Simulation summary

Crystal & Symmetry & Method & Remark & E_f [eV atom⁻¹] \\
\hline
orthorhombic Ta₃W₃Li₄ & Amm2, #38 & DFT (PBEsol) & - & 0.50 \\
orthorhombic TiMoCN & Pmm2, #25 & hybrid DFT (HSE06) & doubtful: it includes the strain energy of another functional's geometry & -0.56 \\
LaPdSn & P63/mmc & hybrid DFT (HSE06) & - & -1.02 \\
trigonal ZrSn₂Se₆ & P3̄m1, #164 & r²SCAN+D3(BJ) & - & -0.82 \\
Ba4BiAsO8 & Cmmm & SevenNet-0+D3(BJ) (machine-learned potential) & - & -2.28 \\
monoclinic ordered AgGaS₀.₅Se₁.₅ & C2, #5 & DFT (PBEsol) & - & -0.44 \\
trigonal Cs₂CaMnBr₆ & P3̄m1, #164 & hybrid DFT (HSE06) & - & -1.92 \\
LuTaN2 & P63/mmc & r²SCAN+rVV10 & - & -1.82 \\
Zr4IrGa & I422 & DFT (LDA) & - & -0.58 \\
tetragonal NiZnTe & P4/nmm, #129 & r²SCAN+rVV10 & - & -0.12 \\
rhombohedral Zr₄Cr & R3̄m, #166 & MACE-MPA-0 (machine-learned potential) & - & 0.14 \\
trigonal Li₂SrPbSb₂ & P3̄m1, #164 & DFT (PBEsol) & - & -0.65 \\